According to optB88-vdW//rev-vdW-DF2, CH₃C(C)CC(CH)CH₃* → CH₃C(C)CH* + CH₃CC* on Ru(10-11) (remark: not checked against measurements) has a reaction energy E_rxn, non-interacting separate adsorbates of -0.41 eV.
At the r²SCAN+rVV10//rev-vdW-DF2 level, MoO₂(CH₃)Cl* → MoO₂Cl* + CH₃* on Mo(111) (remark: this method puts whole depositions too far uphill) shows a reaction energy E_rxn, non-interacting separate adsorbates of -0.38 eV.